At the DFT-r2SCAN level, Co1 Pt4 (No. 139) shows an elastic constant (C11) of 461 GPa, an elastic constant (C12) of 128 GPa, an elastic constant (C13) of 195 GPa, an elastic constant (C33) of 332 GPa, an elastic constant (C44) of 80.2 GPa and an elastic constant (C66) of 44.1 GPa. At the DFT-r2SCAN level, O6 Th1 Ti2 (No. 15) shows an elastic constant (C11) of 259 GPa, an elastic constant (C12) of 107 GPa, an elastic constant (C13) of 139 GPa, an elastic constant (C22) of 275 GPa, an elastic constant (C23) of 161 GPa and an elastic constant (C33) of 291 GPa. At the DFT-r2SCAN level, β-RuP4 (P-1) shows an elastic constant (C11) of 271 GPa, an elastic constant (C12) of 101 GPa, an elastic constant (C13) of 97.4 GPa, an elastic constant (C22) of 276 GPa, an elastic constant (C23) of 96.6 GPa and an elastic constant (C33) of 275 GPa. According to DFT-r2SCAN, CaIrSi (P4/nmm) has an elastic constant (C11) of 218 GPa, an elastic constant (C12) of 74.9 GPa, an elastic constant (C13) of 47.7 GPa, an elastic constant (C33) of 73.6 GPa, an elastic constant (C44) of 48.3 GPa and an elastic constant (C66) of 111 GPa. At the DFT-r2SCAN level, Au1 Cu1 Sr2 (No. 11) shows an elastic constant (C11) of 54.0 GPa, an elastic constant (C12) of 26.1 GPa, an elastic constant (C13) of 22.3 GPa, an elastic constant (C22) of 64.5 GPa, an elastic constant (C23) of 26.2 GPa and an elastic constant (C33) of 58.2 GPa. At the DFT-r2SCAN level, TiCo2Sn2 (Pmmn) shows an elastic constant (C44) of 58.8 GPa, an elastic constant (C55) of 54.2 GPa and an elastic constant (C66) of 76.0 GPa. According to r2SCAN+U, VO2 (I4/m) has an elastic constant (C11) of 171 GPa, an elastic constant (C12) of 144 GPa, an elastic constant (C13) of 102 GPa, an elastic constant (C33) of 311 GPa, an elastic constant (C44) of 88.3 GPa and an elastic constant (C66) of 44.9 GPa. According to r2SCAN+rVV10, C₂₆H₁₀F₂N₄S₂ (No. 2) has an elastic constant (C24) of 0.4 GPa, an elastic constant (C25) of -1.9 GPa, an elastic constant (C26) of 4.6 GPa, an elastic constant (C34) of -1.9 GPa, an elastic constant (C35) of -5.5 GPa and an elastic constant (C36) of 5.0 GPa. According to r2SCAN+rVV10, Cu4Ge3SiO12 (Pmm2) has an elastic constant (C44) of 26.3 GPa, an elastic constant (C55) of 30.4 GPa and an elastic constant (C66) of 40.2 GPa. At the DFT-r2SCAN level, YNi5Ge3 (Pnma) shows an elastic constant (C44) of 89.4 GPa, an elastic constant (C55) of 53.7 GPa and an elastic constant (C66) of 48.2 GPa. At the DFT-r2SCAN level, Co2 P1 Sn1 (No. 59) shows an elastic constant (C11) of 274 GPa, an elastic constant (C12) of 134 GPa, an elastic constant (C13) of 115 GPa, an elastic constant (C22) of 286 GPa, an elastic constant (C23) of 95.0 GPa and an elastic constant (C33) of 240 GPa. According to DFT-r2SCAN, BaTi4O9 (Pmmn) has an elastic constant (C44) of 50.7 GPa, an elastic constant (C55) of 62.5 GPa and an elastic constant (C66) of 42.0 GPa. According to r2SCAN+rVV10, (NH₄)₂Zn₂P₆O₁₈·8H₂O (No. 2) has an elastic constant (C45) of 3.9 GPa, an elastic constant (C46) of 0.6 GPa and an elastic constant (C56) of -1.8 GPa. According to DFT-r2SCAN, In1 Ir1 Pd1 Y1 (No. 216) has an elastic constant (C11) of 147 GPa, an elastic constant (C12) of 132 GPa and an elastic constant (C44) of 55.4 GPa. According to DFT-r2SCAN, O4 Sc2 Sr1 (No. 63) has an elastic constant (C44) of 101 GPa, an elastic constant (C55) of 70.2 GPa and an elastic constant (C66) of 81.2 GPa. At the DFT-r2SCAN level, YPd5In2 (I4/mmm) shows an elastic constant (C11) of 183 GPa, an elastic constant (C12) of 96.9 GPa, an elastic constant (C13) of 117 GPa, an elastic constant (C33) of 177 GPa, an elastic constant (C44) of 72.0 GPa and an elastic constant (C66) of 54.9 GPa.